Q: What does transition-state theory on r2SCAN+rVV10 with PBEsol's prefactor give for a single Mn adatom at an A step (with a square microfacet) of Hf(0001) (remark: this method missed its lab check on barriers; the search for paths was incomplete; a saddle lies slightly off the traced path; functionals disagree on its spin; the slab's magnetism may be an artefact; the prefactor is assumed, and may be tenfold off)?
A: The rate constant k(25 °C) per path for descent of the step by the exchange mechanism is 2.8e-06 s⁻¹, the rate constant k(100 °C) per path for descent of the step by the exchange mechanism is 0.010 s⁻¹, the rate constant k(250 °C) per path for descent of the step by the exchange mechanism is 120 s⁻¹ and the rate constant k(400 °C) per path for descent of the step by the exchange mechanism is 22000 s⁻¹.

Task: estimate the transition-state theory on RPBE with PBEsol's prefactor result for a single Au adatom at a close-packed step of Nb(110) (remark: the same calculation in r2SCAN+rVV10 missed its lab check on barriers; the slab's magnetism may be an artefact; the prefactor is assumed, and may be tenfold off).
Answer: rate constant k(25 °C) per path for descent of the step by the exchange mechanism 0.00036 s⁻¹, rate constant k(100 °C) per path for descent of the step by the exchange mechanism 0.44 s⁻¹, rate constant k(250 °C) per path for descent of the step by the exchange mechanism 1500 s⁻¹ and rate constant k(400 °C) per path for descent of the step by the exchange mechanism 130000 s⁻¹